scalar-relativistic r2SCAN predicts that an isolated system of one neutral sodium atom and one neutral barium atom (lowest state found, V(r)/(Z_1Z_2e²/4πε_0r)) (remark: not checked against measurements) has a ratio of the interatomic potential to the unscreened nuclear Coulomb repulsion at 0.2 Å of 0.241, a ratio of the interatomic potential to the unscreened nuclear Coulomb repulsion at 0.25 Å of 0.186, a ratio of the interatomic potential to the unscreened nuclear Coulomb repulsion at 0.3 Å of 0.148, a ratio of the interatomic potential to the unscreened nuclear Coulomb repulsion at 0.35 Å of 0.120, a ratio of the interatomic potential to the unscreened nuclear Coulomb repulsion at 0.4 Å of 0.0967 and a ratio of the interatomic potential to the unscreened nuclear Coulomb repulsion at 0.45 Å of 0.0786.
ωB97X-D3(BJ) predicts that gaseous Co(SiH3)(CO)3 has a permanent dipole moment of 1.09 D.
RPBE//rev-vdW-DF2 gives SiH$_{2}$I* dissociation into SiHI* and H* on the Si-terminated C49-TiSi$_{2}$(021) surface (a < c < b) (remark: not checked against measurements) a ΔE$_{rxn}$ (species adsorbed separately) of -0.23 eV.
DD-RSH-CAM predicts that interstitial Cr in MgO [Fm-3m] (remark: a lower state may be missing; this method missed its lab check) has a minimum stable charge state of 0.00 e.
transition-state theory on optB88-vdW//r2SCAN+rVV10 gives the reaction MoCl5 → MoCl4* + Cl* at a full inhibitor layer of aniline (bound by aniline → C6H6N* + ½ H2; 4.3 per nm²) on clean NiAl(110) (0.92 nm² supercell, gas pressure 10 Pa) (remark: not checked against measurements; from a constrained structure, not a true saddle; the adsorbed precursor is ionized, so this holds only at about one per cell; the inhibitors move aside, over an unknown barrier; the product can fall back, so it assumes a further step that takes 1 s; the top may be a constrained point on the way into the layer; with estimated vibrations) a log10 of the net turnover frequency in s⁻¹ at 250 °C, neglecting competing reactions of -14.9, a log10 of the net turnover frequency in s⁻¹ at 400 °C, neglecting competing reactions of -11.7 and a log10 of the net turnover frequency in s⁻¹ at 550 °C, neglecting competing reactions of -10.8.
HSE predicts that an oxygen divacancy (v$_{O}$–v$_{O}$) in HZO (HfZrO$_{4}$) [Pc] (polar orthorhombic phase, Hf and Zr in alternate (001) planes, charge +1, spin 1/2, on the O site with 1 Hf and 2 Zr at a mean 2.11 Å and the O site with 2 Hf and 2 Zr at a mean 2.19 Å, about C1 symmetry, nucleus: Hf with 6 O at 2.03 to 2.24 Å, 3.91 Å from the atom with the most spin) (remark: the isotropic part lacks core polarization) has an isotropic hyperfine coupling constant of ¹⁷⁷Hf of 86.9 MHz and a dipolar ¹⁷⁷Hf hyperfine coupling constant T (A∥ = a$_{iso}$ + 2T) of 7.47 MHz.
HSE predicts that copper substituting for hafnium in monoclinic hafnia [P2$_{1}$/c] (charge 0, spin 1/2, about C1 symmetry, nucleus: O with 3 Hf at 2.07 to 2.15 Å, 2.66 Å from the atom with the most spin) (remark: a lower, rearranged state exists) has a ¹⁷O isotropic hyperfine coupling constant of -5.52 MHz, an anisotropic part b of the ¹⁷O hyperfine interaction (A∥ = a$_{iso}$ + 2b) of -4.90 MHz, a ¹⁷O quadrupole coupling constant of 1.14 MHz, a η of 0.57, a Voronoi atomic spin population ρ of 0.026 electrons and a PAW-sphere s spin population of the atom of 0.001 electrons.
r2SCAN+rVV10 predicts that the etch step (*O)3Si(OH) + HF(g) + H2O(g) → (*O)2SiF(OH) + *OH + H2O(g) (HF breaking the Si-O back bond, with H2O as the proton's relay) on amorphous SiO$_{2}$ slab with an areal density of 4.1 OH per nm² (Si site with initial Si–O bond lengths of 1.59, 1.61, 1.64 and 1.65 Å, cell area 1.45 nm²) (remark: one patch of a glass that a learned potential made; one site of one small amorphous model; the surface is metastable, as it has a lower form) has a q$_{Bader}$(Si, reacting atom) at the TS of 3.36 e and a q$_{Bader}$(F, reacting atom) at the TS of -0.85 e.